First-principles data

Formula	System	Functional	Remark	Result
polar orthorhombic (Pca21) ZrO2 with N on 6.25% of the anion sites and compensating vacancies on 3.12% of the O sites	stress-free, Zr32O58N4 cell, single domain, axis 1 the long one and 3 along the polarization as counted from fluorite	DFT (LDA)	not checked against measurements; the polar phase is strongly distorted; a more distorted form of the stress-free polar phase is lower	piezoelectric charge constant d33 -0.9 pm/V; piezoelectric charge constant d31 2.4 pm/V; piezoelectric charge constant d32 -2.1 pm/V; piezoelectric charge constant d15 3.5 pm/V; piezoelectric charge constant d24 16.3 pm/V; thin-film piezoelectric coefficient d33,f along c, substrate-clamped -0.97 pm/V
Er-doped polar orthorhombic ZrO<sub>2</sub> (Pca2₁) with Er on 18.8% of cation sites and charge-compensating vacancies on 4.69% of O sites	stress-free, one quasi-random Zr26Er6O61 cell, single domain, axis 1 the long one and 3 along the polarization as counted from fluorite	DFT-PBEsol	not checked against measurements; the polar phase is strongly distorted; a more distorted form of the stress-free polar phase is lower	piezoelectric charge constant d33 -0.6 pm/V; piezoelectric charge constant d31 6.0 pm/V; piezoelectric charge constant d32 -1.8 pm/V; piezoelectric charge constant d15 6.0 pm/V; piezoelectric charge constant d24 15.8 pm/V; thin-film piezoelectric coefficient d33,f along c, substrate-clamped 0.28 pm/V
wurtzite GaN with Nd on 8.33% of the cation sites	stress-free, one quasi-random Ga44Nd4N48 cell, single domain	DFT (LDA)	the same calculation in r2SCAN+rVV10 missed its lab check	piezoelectric charge constant d33 4.5 pm/V; piezoelectric charge constant d31 -2.3 pm/V; piezoelectric charge constant d15 -4.2 pm/V; thin-film piezoelectric coefficient d33,f along c, substrate-clamped 3.06 pm/V
orthorhombic Pca2_1 HfO<sub>2</sub> with Al and Ti on 12.5% and 6.25% of the cation sites and compensating V_O on 3.12% of the O sites	stress-free, one quasi-random Hf26Al4Ti2O62 cell, single domain, axis 1 the long one and 3 along the polarization as counted from fluorite	DFT (r2SCAN)	not checked against measurements; the polar phase is strongly distorted; uncertain, as one strain is very soft	piezoelectric charge constant d33 -5.0 pm/V; piezoelectric charge constant d31 -8.2 pm/V; piezoelectric charge constant d32 -0.1 pm/V; piezoelectric charge constant d15 -14.9 pm/V; piezoelectric charge constant d24 11.1 pm/V
orthorhombic Pca2_1 Hf<sub>0.5</sub>Zr<sub>0.5</sub>O<sub>2</sub> with Al and Ce on 6.25% and 3.12% of the cation sites and compensating V_O on 1.56% of the O sites	stress-free, one quasi-random Zr15Hf14Al2CeO63 cell, single domain, axis 1 the long one and 3 along the polarization as counted from fluorite	r²SCAN+rVV10	not checked against measurements	piezoelectric charge constant d33 -3.3 pm/V; piezoelectric charge constant d31 -2.4 pm/V; piezoelectric charge constant d32 -2.4 pm/V; piezoelectric charge constant d15 -3.1 pm/V; piezoelectric charge constant d24 8.4 pm/V; thin-film piezoelectric coefficient d33,f along c, substrate-clamped -4.72 pm/V
Hf<sub>0.5</sub>Zr<sub>0.5</sub>O<sub>2</sub> (polar orthorhombic, No. 29) doped with Y on 3.12% of cation sites and H on 1.56% of anion sites	stress-free, one quasi-random Zr16Hf15YO63H cell, single domain, axis 1 the long one and 3 along the polarization as counted from fluorite	r²SCAN+rVV10	not checked against measurements	piezoelectric charge constant d33 -2.4 pm/V; piezoelectric charge constant d31 -2.2 pm/V; piezoelectric charge constant d32 -2.5 pm/V; piezoelectric charge constant d15 -2.4 pm/V; piezoelectric charge constant d24 7.3 pm/V; thin-film piezoelectric coefficient d33,f along c, substrate-clamped -3.88 pm/V
Hf<sub>0.5</sub>Zr<sub>0.5</sub>O<sub>2</sub> (polar orthorhombic, No. 29) doped with Al on 3.12% of cation sites and F on 1.56% of anion sites	stress-free, one quasi-random Zr16Hf15AlO63F cell, single domain, axis 1 the long one and 3 along the polarization as counted from fluorite	DFT-PBEsol	not checked against measurements	piezoelectric charge constant d33 -2.1 pm/V; piezoelectric charge constant d31 -3.4 pm/V; piezoelectric charge constant d32 -2.4 pm/V; piezoelectric charge constant d15 -3.8 pm/V; piezoelectric charge constant d24 8.4 pm/V; thin-film piezoelectric coefficient d33,f along c, substrate-clamped -3.86 pm/V
polar orthorhombic (Pca21) ZrO2 with Y on 12.5% of the cation sites and W on 6.25% of the cation sites	stress-free, one quasi-random Zr26Y4W2O64 cell, single domain, axis 1 the long one and 3 along the polarization as counted from fluorite	DFT (r2SCAN)	not checked against measurements	piezoelectric charge constant d33 -2.6 pm/V; piezoelectric charge constant d31 -6.6 pm/V; piezoelectric charge constant d32 -2.7 pm/V; piezoelectric charge constant d15 -5.8 pm/V; piezoelectric charge constant d24 7.8 pm/V; thin-film piezoelectric coefficient d33,f along c, substrate-clamped -5.11 pm/V
wz-AlN:Zn,Ge with 8.33% Zn and 8.33% Ge as percentages of all cation sites	stress-free, one quasi-random Al40Zn4Ge4N48 cell, single domain	DFT (r2SCAN)	the same calculation in r2SCAN+rVV10 missed its lab check	piezoelectric charge constant d33 4.6 pm/V; piezoelectric charge constant d31 -1.9 pm/V; piezoelectric charge constant d15 -2.7 pm/V; thin-film piezoelectric coefficient d33,f along c, substrate-clamped 3.51 pm/V
wz-ZnO:Li,In with 8.33% Li and 8.33% In as percentages of all cation sites	stress-free, one quasi-random Zn40Li4In4O48 cell, single domain	DFT (r2SCAN)	the same calculation in r2SCAN+rVV10 missed its lab check	piezoelectric charge constant d33 15.9 pm/V; piezoelectric charge constant d31 -7.4 pm/V; piezoelectric charge constant d15 -13.7 pm/V; thin-film piezoelectric coefficient d33,f along c, substrate-clamped 7.57 pm/V
wz-AlN:B,Lu with 4.17% B and 4.17% Lu as percentages of all cation sites	stress-free, one quasi-random Al44B2Lu2N48 cell, single domain	DFT-PBEsol	the same calculation in r2SCAN+rVV10 missed its lab check	piezoelectric charge constant d33 6.5 pm/V; piezoelectric charge constant d31 -2.7 pm/V; piezoelectric charge constant d15 -3.1 pm/V; thin-film piezoelectric coefficient d33,f along c, substrate-clamped 4.68 pm/V
wurtzite Zn<sub>0.67</sub>Mg<sub>0.33</sub>O doped with La (8.33% of cation sites), charge-compensated by cation vacancies (4.17% of cation sites)	stress-free, one quasi-random Zn26Mg16La4O48 cell, single domain	hybrid DFT (HSE06)	the same calculation in r2SCAN+rVV10 missed its lab check	piezoelectric charge constant d33 16.0 pm/V; piezoelectric charge constant d31 -8.1 pm/V; piezoelectric charge constant d15 -17.0 pm/V; thin-film piezoelectric coefficient d33,f along c, substrate-clamped 7.73 pm/V